Computed values

According to PBEsol ΔSCF on r2SCAN+rVV10 geometries, a surface In atom (bonded to 3 P, and to Si of the adsorbate; 0.2 Å below the adsorbate-free surface's top heavy atom) beside the adsorbed product of the step Si2Cl6 → SiCl3* + SiCl3* (SiCl3 = trichlorosilyl) on bare (110) face of InP (adsorbate coverage of 0.68 per nm²) (remark: its lab check passed, but had no case like this; its calibration, in a metal, may not carry over; the product may have lower forms) has an In 3d5/2 BE (vs. E_vac of the adsorbate-free surface, one-point calibration to experiment) of 449.20 eV.